formula & case & method & remark & result \\
\hline
gaseous La(NCO)3 & name: tris(isocyanato)lanthanum & CCSD(T)//ωB97X-D3(BJ) & not checked against measurements & vertical ionization energy 10.63 eV; adiabatic ionization energy 9.77 eV; vertical electron affinity 1.56 eV; adiabatic electron affinity 1.69 eV; anion vertical detachment energy 1.91 eV \\
gaseous Cr(CO)5(N2) & name: pentacarbonyl(dinitrogen)chromium & B2GP-PLYP-D3(BJ)//ωB97X-D3(BJ) & - & vertical ionization energy 9.05 eV \\
gaseous TaO(OH)(OtBu)2 & name: bis(tert-butoxo)(hydroxo)oxotantalum & r²SCAN-D4//ωB97X-D3(BJ) & not checked against measurements & vertical ionization energy 9.12 eV; adiabatic ionization energy 8.99 eV \\
gaseous GeMe2(iPr) & name: isopropyldimethylgermanium & CCSD(T)//ωB97X-D3(BJ) & not checked against measurements & vertical ionization energy 7.14 eV; adiabatic ionization energy 6.23 eV; vertical electron affinity 0.63 eV; adiabatic electron affinity 1.36 eV; anion vertical detachment energy 1.86 eV \\